Calculated properties

crystal  symmetry  method  remark  mixing energy relative to BaMgAsH and BaMgPH in the P3m1 structure [meV/atom]
Ba6Mg6As5PH6  P31m, No. 157  vdW-DF-cx  doubtful: it includes the strain energy of another functional's geometry  0.470